Ag7In (Pmmm) (on the lattice of Ag7Al) was studied in HSE12s, where its density of states within about 0.2 eV of the Fermi level equals 0.226 states/eV per atom.